gaseous AuMe2, name: dimethylgold / binary-encounter-Bethe (BEB) theory on Hartree-Fock orbitals with an ωB97M-V threshold (remark: not checked against measurements; Hartree-Fock's electronic state may differ from DFT's) / total electron-impact ionization cross section at 10 eV: 0.227 Å² / total electron-impact ionization cross section at 12 eV: 0.691 Å² / total electron-impact ionization cross section at 15 eV: 1.85 Å² / total electron-impact ionization cross section at 20 eV: 4.55 Å² / total electron-impact ionization cross section at 30 eV: 8.31 Å² / total electron-impact ionization cross section at 50 eV: 11.4 Å²
gaseous SnH3(NHMe), name: trihydrido(methylamido)tin / binary-encounter-Bethe (BEB) theory on Hartree-Fock orbitals with an ωB97M-V threshold (remark: not checked against measurements) / total electron-impact ionization cross section at 10 eV: 0.216 Å² / total electron-impact ionization cross section at 12 eV: 0.547 Å² / total electron-impact ionization cross section at 15 eV: 1.79 Å² / total electron-impact ionization cross section at 20 eV: 4.22 Å² / total electron-impact ionization cross section at 30 eV: 7.58 Å² / total electron-impact ionization cross section at 50 eV: 10.0 Å²
gaseous SeBr2, name: selenium dibromide / binary-encounter-Bethe (BEB) theory on Hartree-Fock orbitals with an ωB97M-V threshold (remark: not checked against measurements) / total electron-impact ionization cross section at 10 eV: 0.215 Å² / total electron-impact ionization cross section at 12 eV: 0.756 Å² / total electron-impact ionization cross section at 15 eV: 2.60 Å² / total electron-impact ionization cross section at 20 eV: 5.75 Å² / total electron-impact ionization cross section at 30 eV: 9.31 Å² / total electron-impact ionization cross section at 50 eV: 11.7 Å²
gaseous ZnEt(iPr), name: ethyl(isopropyl)zinc / binary-encounter-Bethe (BEB) theory on Hartree-Fock orbitals with an ωB97M-V threshold (remark: not checked against measurements) / total electron-impact ionization cross section at 10 eV: 0.317 Å² / total electron-impact ionization cross section at 12 eV: 0.844 Å² / total electron-impact ionization cross section at 15 eV: 2.37 Å² / total electron-impact ionization cross section at 20 eV: 6.08 Å² / total electron-impact ionization cross section at 30 eV: 11.4 Å² / total electron-impact ionization cross section at 50 eV: 15.8 Å²
gaseous FeH2(CO), name: carbonyldihydridoiron / binary-encounter-Bethe (BEB) theory on Hartree-Fock orbitals with an ωB97M-V threshold (remark: not checked against measurements; Hartree-Fock's electronic state may differ from DFT's; a ground state's spin is unsure) / total electron-impact ionization cross section at 10 eV: 0.109 Å² / total electron-impact ionization cross section at 12 eV: 0.551 Å² / total electron-impact ionization cross section at 15 eV: 1.44 Å² / total electron-impact ionization cross section at 20 eV: 2.66 Å² / total electron-impact ionization cross section at 30 eV: 4.64 Å² / total electron-impact ionization cross section at 50 eV: 6.24 Å²
gaseous AlCl(OH), name: chloro(hydroxo)aluminium / binary-encounter-Bethe (BEB) theory on Hartree-Fock orbitals with an ωB97M-V threshold (remark: not checked against measurements) / total electron-impact ionization cross section at 10 eV: 0.237 Å² / total electron-impact ionization cross section at 12 eV: 0.519 Å² / total electron-impact ionization cross section at 15 eV: 1.37 Å² / total electron-impact ionization cross section at 20 eV: 3.21 Å² / total electron-impact ionization cross section at 30 eV: 5.60 Å² / total electron-impact ionization cross section at 50 eV: 7.42 Å²
gaseous AlH3(PMe3), name: trihydrido(trimethylphosphine)aluminium / binary-encounter-Bethe (BEB) theory on Hartree-Fock orbitals with an ωB97M-V threshold (remark: not checked against measurements) / total electron-impact ionization cross section at 10 eV: 0.217 Å² / total electron-impact ionization cross section at 12 eV: 1.53 Å² / total electron-impact ionization cross section at 15 eV: 3.45 Å² / total electron-impact ionization cross section at 20 eV: 7.34 Å² / total electron-impact ionization cross section at 30 eV: 12.7 Å² / total electron-impact ionization cross section at 50 eV: 16.4 Å²
gaseous CoCl(CO), name: carbonylchlorocobalt / binary-encounter-Bethe (BEB) theory on Hartree-Fock orbitals with an ωB97M-V threshold (remark: not checked against measurements; Hartree-Fock's electronic state may differ from DFT's) / total electron-impact ionization cross section at 10 eV: 0.0445 Å² / total electron-impact ionization cross section at 12 eV: 0.169 Å² / total electron-impact ionization cross section at 15 eV: 0.988 Å² / total electron-impact ionization cross section at 20 eV: 2.61 Å² / total electron-impact ionization cross section at 30 eV: 5.18 Å² / total electron-impact ionization cross section at 50 eV: 7.52 Å²
gaseous HfCpH3, name: (cyclopentadienyl)trihydridohafnium / binary-encounter-Bethe (BEB) theory on Hartree-Fock orbitals with an ωB97M-V threshold (remark: not checked against measurements; Hartree-Fock's electronic state may differ from DFT's) / total electron-impact ionization cross section at 10 eV: 0.0676 Å² / total electron-impact ionization cross section at 12 eV: 1.05 Å² / total electron-impact ionization cross section at 15 eV: 3.11 Å² / total electron-impact ionization cross section at 20 eV: 6.67 Å² / total electron-impact ionization cross section at 30 eV: 11.6 Å² / total electron-impact ionization cross section at 50 eV: 15.3 Å²
gaseous SeCl3, name: selenium trichloride / binary-encounter-Bethe (BEB) theory on Hartree-Fock orbitals with an ωB97M-V threshold (remark: not checked against measurements) / total electron-impact ionization cross section at 10 eV: 0.0386 Å² / total electron-impact ionization cross section at 12 eV: 0.268 Å² / total electron-impact ionization cross section at 15 eV: 1.62 Å² / total electron-impact ionization cross section at 20 eV: 4.77 Å² / total electron-impact ionization cross section at 30 eV: 8.93 Å² / total electron-impact ionization cross section at 50 eV: 12.2 Å²
gaseous InO, name: indium monoxide / binary-encounter-Bethe (BEB) theory on Hartree-Fock orbitals with an ωB97M-V threshold (remark: not checked against measurements) / total electron-impact ionization cross section at 10 eV: 0.155 Å² / total electron-impact ionization cross section at 12 eV: 0.544 Å² / total electron-impact ionization cross section at 15 eV: 1.24 Å² / total electron-impact ionization cross section at 20 eV: 2.35 Å² / total electron-impact ionization cross section at 30 eV: 3.69 Å² / total electron-impact ionization cross section at 50 eV: 5.08 Å²
gaseous Ir(OMe)2, name: dimethoxoiridium / binary-encounter-Bethe (BEB) theory on Hartree-Fock orbitals with an ωB97M-V threshold (remark: not checked against measurements; Hartree-Fock's electronic state may differ from DFT's; a ground state's spin is unsure) / total electron-impact ionization cross section at 10 eV: 0.206 Å² / total electron-impact ionization cross section at 12 eV: 0.650 Å² / total electron-impact ionization cross section at 15 eV: 1.95 Å² / total electron-impact ionization cross section at 20 eV: 4.61 Å² / total electron-impact ionization cross section at 30 eV: 8.93 Å² / total electron-impact ionization cross section at 50 eV: 12.8 Å²
gaseous TiFCl2, name: dichlorofluorotitanium / binary-encounter-Bethe (BEB) theory on Hartree-Fock orbitals with an ωB97M-V threshold (remark: not checked against measurements; Hartree-Fock's electronic state may differ from DFT's) / total electron-impact ionization cross section at 10 eV: 0.0689 Å² / total electron-impact ionization cross section at 12 eV: 0.424 Å² / total electron-impact ionization cross section at 15 eV: 1.41 Å² / total electron-impact ionization cross section at 20 eV: 3.76 Å² / total electron-impact ionization cross section at 30 eV: 6.96 Å² / total electron-impact ionization cross section at 50 eV: 9.59 Å²
gaseous NiI(NH2), name: amidoiodonickel / binary-encounter-Bethe (BEB) theory on Hartree-Fock orbitals with an ωB97M-V threshold (remark: not checked against measurements; Hartree-Fock's electronic state may differ from DFT's) / total electron-impact ionization cross section at 10 eV: 0.372 Å² / total electron-impact ionization cross section at 12 eV: 1.50 Å² / total electron-impact ionization cross section at 15 eV: 3.39 Å² / total electron-impact ionization cross section at 20 eV: 5.84 Å² / total electron-impact ionization cross section at 30 eV: 8.76 Å² / total electron-impact ionization cross section at 50 eV: 10.7 Å²
gaseous GaCl2(PH3), name: dichloro(phosphine)gallium / binary-encounter-Bethe (BEB) theory on Hartree-Fock orbitals with an ωB97M-V threshold (remark: not checked against measurements) / total electron-impact ionization cross section at 10 eV: 0.283 Å² / total electron-impact ionization cross section at 12 eV: 0.647 Å² / total electron-impact ionization cross section at 15 eV: 2.47 Å² / total electron-impact ionization cross section at 20 eV: 5.83 Å² / total electron-impact ionization cross section at 30 eV: 10.1 Å² / total electron-impact ionization cross section at 50 eV: 13.4 Å²
gaseous Ga(EtCp), name: (ethylcyclopentadienyl)gallium / binary-encounter-Bethe (BEB) theory on Hartree-Fock orbitals with an ωB97M-V threshold (remark: not checked against measurements) / total electron-impact ionization cross section at 10 eV: 0.878 Å² / total electron-impact ionization cross section at 12 eV: 2.13 Å² / total electron-impact ionization cross section at 15 eV: 4.02 Å² / total electron-impact ionization cross section at 20 eV: 7.97 Å² / total electron-impact ionization cross section at 30 eV: 13.7 Å² / total electron-impact ionization cross section at 50 eV: 18.4 Å²
gaseous ZnCl(StBu), name: (tert-butanethiolato)chlorozinc / binary-encounter-Bethe (BEB) theory on Hartree-Fock orbitals with an ωB97M-V threshold (remark: not checked against measurements) / total electron-impact ionization cross section at 10 eV: 0.212 Å² / total electron-impact ionization cross section at 12 eV: 0.769 Å² / total electron-impact ionization cross section at 15 eV: 2.77 Å² / total electron-impact ionization cross section at 20 eV: 7.09 Å² / total electron-impact ionization cross section at 30 eV: 13.3 Å² / total electron-impact ionization cross section at 50 eV: 18.4 Å²
gaseous V(SH)4, name: tetrakis(sulfanyl)vanadium / binary-encounter-Bethe (BEB) theory on Hartree-Fock orbitals with an ωB97M-V threshold (remark: not checked against measurements; its ionization threshold is unsure; Hartree-Fock's electronic state may differ from DFT's) / total electron-impact ionization cross section at 10 eV: 0.303 Å² / total electron-impact ionization cross section at 12 eV: 1.12 Å² / total electron-impact ionization cross section at 15 eV: 3.73 Å² / total electron-impact ionization cross section at 20 eV: 8.34 Å² / total electron-impact ionization cross section at 30 eV: 14.0 Å² / total electron-impact ionization cross section at 50 eV: 18.0 Å²
gaseous TiCl4(SMe2), name: tetrachloro(dimethyl sulfide)titanium / binary-encounter-Bethe (BEB) theory on Hartree-Fock orbitals with an ωB97M-V threshold (remark: not checked against measurements; Hartree-Fock's electronic state may differ from DFT's) / total electron-impact ionization cross section at 10 eV: 0.0350 Å² / total electron-impact ionization cross section at 12 eV: 0.388 Å² / total electron-impact ionization cross section at 15 eV: 2.53 Å² / total electron-impact ionization cross section at 20 eV: 8.23 Å² / total electron-impact ionization cross section at 30 eV: 16.0 Å² / total electron-impact ionization cross section at 50 eV: 22.5 Å²
gaseous GeMeF, name: fluoro(methyl)germanium / binary-encounter-Bethe (BEB) theory on Hartree-Fock orbitals with an ωB97M-V threshold (remark: not checked against measurements) / total electron-impact ionization cross section at 10 eV: 0.136 Å² / total electron-impact ionization cross section at 12 eV: 0.528 Å² / total electron-impact ionization cross section at 15 eV: 1.07 Å² / total electron-impact ionization cross section at 20 eV: 2.54 Å² / total electron-impact ionization cross section at 30 eV: 4.78 Å² / total electron-impact ionization cross section at 50 eV: 6.62 Å²
gaseous WCl5(SMe), name: pentachloro(methanethiolato)tungsten / binary-encounter-Bethe (BEB) theory on Hartree-Fock orbitals with an ωB97M-V threshold (remark: not checked against measurements; Hartree-Fock's electronic state may differ from DFT's) / total electron-impact ionization cross section at 10 eV: 0.0764 Å² / total electron-impact ionization cross section at 12 eV: 0.467 Å² / total electron-impact ionization cross section at 15 eV: 2.86 Å² / total electron-impact ionization cross section at 20 eV: 8.75 Å² / total electron-impact ionization cross section at 30 eV: 16.9 Å² / total electron-impact ionization cross section at 50 eV: 23.6 Å²
gaseous TaCl4(NEt2), name: tetrachloro(diethylamido)tantalum / binary-encounter-Bethe (BEB) theory on Hartree-Fock orbitals with an ωB97M-V threshold (remark: not checked against measurements; Hartree-Fock's electronic state may differ from DFT's) / total electron-impact ionization cross section at 10 eV: 0.0494 Å² / total electron-impact ionization cross section at 12 eV: 0.372 Å² / total electron-impact ionization cross section at 15 eV: 2.58 Å² / total electron-impact ionization cross section at 20 eV: 8.96 Å² / total electron-impact ionization cross section at 30 eV: 18.1 Å² / total electron-impact ionization cross section at 50 eV: 25.9 Å²
gaseous InI3, name: indium triiodide / binary-encounter-Bethe (BEB) theory on Hartree-Fock orbitals with an ωB97M-V threshold (remark: not checked against measurements) / total electron-impact ionization cross section at 10 eV: 0.0804 Å² / total electron-impact ionization cross section at 12 eV: 1.71 Å² / total electron-impact ionization cross section at 15 eV: 5.49 Å² / total electron-impact ionization cross section at 20 eV: 10.4 Å² / total electron-impact ionization cross section at 30 eV: 15.5 Å² / total electron-impact ionization cross section at 50 eV: 18.5 Å²
gaseous HMe-amd, name: N,N'-dimethylacetamidine / binary-encounter-Bethe (BEB) theory on Hartree-Fock orbitals with an ωB97M-V threshold (remark: not checked against measurements) / total electron-impact ionization cross section at 10 eV: 0.310 Å² / total electron-impact ionization cross section at 12 eV: 0.810 Å² / total electron-impact ionization cross section at 15 eV: 1.82 Å² / total electron-impact ionization cross section at 20 eV: 4.70 Å² / total electron-impact ionization cross section at 30 eV: 9.34 Å² / total electron-impact ionization cross section at 50 eV: 13.5 Å²
gaseous TeHCl, name: chlorohydridotellurium / binary-encounter-Bethe (BEB) theory on Hartree-Fock orbitals with an ωB97M-V threshold (remark: not checked against measurements) / total electron-impact ionization cross section at 10 eV: 0.280 Å² / total electron-impact ionization cross section at 12 eV: 0.824 Å² / total electron-impact ionization cross section at 15 eV: 2.12 Å² / total electron-impact ionization cross section at 20 eV: 4.36 Å² / total electron-impact ionization cross section at 30 eV: 6.94 Å² / total electron-impact ionization cross section at 50 eV: 8.57 Å²
gaseous GaMe2(SiMe3), name: dimethyl(trimethylsilyl)gallium / binary-encounter-Bethe (BEB) theory on Hartree-Fock orbitals with an ωB97M-V threshold (remark: not checked against measurements) / total electron-impact ionization cross section at 10 eV: 0.404 Å² / total electron-impact ionization cross section at 12 eV: 1.14 Å² / total electron-impact ionization cross section at 15 eV: 2.92 Å² / total electron-impact ionization cross section at 20 eV: 8.05 Å² / total electron-impact ionization cross section at 30 eV: 14.9 Å² / total electron-impact ionization cross section at 50 eV: 20.4 Å²
gaseous SiCl2(C2H4), name: dichloro(ethylene)silicon / binary-encounter-Bethe (BEB) theory on Hartree-Fock orbitals with an ωB97M-V threshold (remark: not checked against measurements) / total electron-impact ionization cross section at 10 eV: 0.0823 Å² / total electron-impact ionization cross section at 12 eV: 0.446 Å² / total electron-impact ionization cross section at 15 eV: 1.69 Å² / total electron-impact ionization cross section at 20 eV: 4.92 Å² / total electron-impact ionization cross section at 30 eV: 9.50 Å² / total electron-impact ionization cross section at 50 eV: 13.2 Å²
gaseous GaMe3(CO), name: carbonyltrimethylgallium / binary-encounter-Bethe (BEB) theory on Hartree-Fock orbitals with an ωB97M-V threshold (remark: not checked against measurements) / total electron-impact ionization cross section at 10 eV: 0.185 Å² / total electron-impact ionization cross section at 12 eV: 0.791 Å² / total electron-impact ionization cross section at 15 eV: 1.90 Å² / total electron-impact ionization cross section at 20 eV: 5.12 Å² / total electron-impact ionization cross section at 30 eV: 9.84 Å² / total electron-impact ionization cross section at 50 eV: 13.9 Å²
gaseous MoOBr2, name: dibromooxomolybdenum / binary-encounter-Bethe (BEB) theory on Hartree-Fock orbitals with an ωB97M-V threshold (remark: not checked against measurements; Hartree-Fock's electronic state may differ from DFT's) / total electron-impact ionization cross section at 10 eV: 0.0456 Å² / total electron-impact ionization cross section at 12 eV: 0.276 Å² / total electron-impact ionization cross section at 15 eV: 2.01 Å² / total electron-impact ionization cross section at 20 eV: 5.14 Å² / total electron-impact ionization cross section at 30 eV: 9.09 Å² / total electron-impact ionization cross section at 50 eV: 12.1 Å²
gaseous La(SH)3, name: tris(sulfanyl)lanthanum / binary-encounter-Bethe (BEB) theory on Hartree-Fock orbitals with an ωB97M-V threshold (remark: not checked against measurements; Hartree-Fock's electronic state may differ from DFT's) / total electron-impact ionization cross section at 10 eV: 0.0940 Å² / total electron-impact ionization cross section at 12 eV: 1.77 Å² / total electron-impact ionization cross section at 15 eV: 4.72 Å² / total electron-impact ionization cross section at 20 eV: 9.10 Å² / total electron-impact ionization cross section at 30 eV: 13.9 Å² / total electron-impact ionization cross section at 50 eV: 17.2 Å²
gaseous POBr2, name: dibromooxophosphorus / binary-encounter-Bethe (BEB) theory on Hartree-Fock orbitals with an ωB97M-V threshold (remark: not checked against measurements) / total electron-impact ionization cross section at 10 eV: 0.0267 Å² / total electron-impact ionization cross section at 12 eV: 0.199 Å² / total electron-impact ionization cross section at 15 eV: 1.48 Å² / total electron-impact ionization cross section at 20 eV: 4.10 Å² / total electron-impact ionization cross section at 30 eV: 7.68 Å² / total electron-impact ionization cross section at 50 eV: 10.6 Å²
gaseous GaPhCl2, name: dichloro(phenyl)gallium / binary-encounter-Bethe (BEB) theory on Hartree-Fock orbitals with an ωB97M-V threshold (remark: not checked against measurements) / total electron-impact ionization cross section at 10 eV: 0.0949 Å² / total electron-impact ionization cross section at 12 eV: 0.743 Å² / total electron-impact ionization cross section at 15 eV: 2.83 Å² / total electron-impact ionization cross section at 20 eV: 7.30 Å² / total electron-impact ionization cross section at 30 eV: 13.7 Å² / total electron-impact ionization cross section at 50 eV: 19.2 Å²